Calculated properties

Formula  Symmetry  System  Functional  Result
CrP2  C2/m  (100) surface, 14.1 Å film  PBEsol  mean density of states in a window of roughly ±0.2 eV centred on E$_{F}$ 0.394 states/eV per atom
(100) P3 Pd2 Pt2 Sr2 surface  I$\bar{4}$m2  thickness t = 8.3 Å  HSE06  mean density of states in a window of roughly ±0.2 eV centred on E$_{F}$ 0.309 states/eV per atom
Ag2 Au1 Sr1  R3m  -  MS0  mean density of states in a window of roughly ±0.2 eV centred on E$_{F}$ 0.325 states/eV per atom; average Fermi velocity 8.213 10⁵ m/s
Cr2Co  I4/mmm  (001) surface, 11.1 Å film  r2SCAN-L  mean density of states in a window of roughly ±0.2 eV centred on E$_{F}$ 1.065 states/eV per atom